A neutral Ni vacancy in Ni2TaAl (space group Fm-3m) (Ni-rich) was studied in DFT (r2SCAN), where its defect formation enthalpy ΔH<sub>f</sub> equals 1.23 eV.
A neutral Al vacancy in alpha-Ti<sub>3</sub>AlC<sub>2</sub> (at the Al-rich extreme) was studied in DFT (r2SCAN), where its defect formation enthalpy ΔH<sub>f</sub> equals 2.89 eV.